DFT results

Calculations on the (012) surface of NiPd3Si4 (P21/m) (ending in 4 Si over NiPd3) with r2SCAN yield a surface energy of 1.3 J/m².
With r2SCAN, we obtain for the (10-2) facet of Y2Au5F21 (P2/c) (F termination above F and F) a surface energy of 0.2 J/m².
With r2SCAN, we obtain for the (110) surface of Hf3O3N2 (Cmcm) (ending in 2 N over O) a surface energy of 1.2 J/m².
Calculations on the (100) facet of TaNiGe (Pnma) (Ta termination above Ni) with r2SCAN yield a surface energy of 2.4 J/m².
With r2SCAN, we obtain for the (001) surface of ScTi2Sn (Cmcm) (ending in ScTi2Sn over ScTi2Sn) a surface energy of 1.8 J/m².
With r2SCAN, we obtain for the (010) facet of Ag3Sb (Pmmn) (half a plane of AgSb termination above 2 Ag) a surface energy of 0.6 J/m².
With r2SCAN, we obtain for the (103) facet of La6Sn3O2 (I4/mmm) (Sn termination above 2 La) a surface energy of 0.9 J/m².
With r²SCAN+rVV10, we obtain for the (001) facet of MnGa2Se4 (P-42m) (half a plane of Mn termination above 2 Se) a surface energy of 0.5 J/m².
Calculations on the (110) facet of Mn3Si (Fm-3m) (Mn3Si termination above Mn3Si) with r2SCAN yield a surface energy of 1.8 J/m².
With r2SCAN, we obtain for the (010) surface of Cs2In2(Te4O10)(TeO3)2 (P-1) (ending in Te over O) a surface energy of 0.3 J/m².
With r2SCAN, we obtain for the (10-10) surface of ScIr3B2 (P6/mmm) (ending in half a plane of ScIr over B) a surface energy of 2.3 J/m².
With r2SCAN, we obtain for the (010) facet of Ca6Ag3Ge5 (Cm) (Ca6Ag3Ge5 termination above Ca6Ag3Ge5) a surface energy of 1.1 J/m².
Calculations on the (001) facet of Hf2GaSb3 (P-4m2) (Sb termination above Hf) with r2SCAN yield a surface energy of 0.8 J/m².
Calculations on the (001) facet of Ba3Al2As4 (Pnma) (As termination above 2 Al) with r²SCAN+rVV10 yield a surface energy of 0.8 J/m².
With r²SCAN+U, we obtain for the (01-12) facet of CoZrF6 (R-3m) (half a plane of F termination above CoZrF4) a surface energy of 0.4 J/m².
With r2SCAN, we obtain for the (010) facet of Ca2Cu3Si (Cm) (Ca2Cu3Si termination above Ca2Cu3Si) a surface energy of 1.1 J/m².